| formula | symmetry | case | theory | phonon thermal conductivity along the c axis at 300 K from r2SCAN Boltzmann transport calculations [W m⁻¹ K⁻¹] | increase in κ_L from natural abundance to isotopically pure at 300 K in r2SCAN [%] |
|---|---|---|---|---|---|
| trigonal AlGe2Si2As | P3m1, no. 156 | temperature: 300 | DFT-r2SCAN | 64.23 | 22.4 |